| compound | system | method | remark | forward activation barrier from the adsorbed reactant [eV] |
|---|---|---|---|---|
| the reaction Sc(Me-amd)3* → Sc(Me-amd)2* + Me-amd* on Al/Sc-terminated Al3Sc(111) precovered with 6.9 H per nm² | 2.03 nm² cell, Me-amd: N,N'-dimethylacetamidinate | RPBE//rev-vdW-DF2 | the layer rearranges into a higher form than its reference, and a lower one may exist; the search may have missed a lower arrangement of the layer; the reactant is unbound in this method, so this means little | 0.02 |
| reaction IrCp(CO)2* → Ir(cyclo[CCHCHCHCH])(CO)2* + H* on Ir(111) precovered with 3.7 NH per nm² | supercell area of 1.61 nm² | rev-vdW-DF2 | this method missed its lab check on clean surfaces' barriers; an adsorbate's ring lies on the surface, and has nearly left its metal; the layer has a lower arrangement that the search missed; the layer rearranges into a higher form than its reference, and a lower one may exist; the search may have missed a lower arrangement of the layer | 0.87 |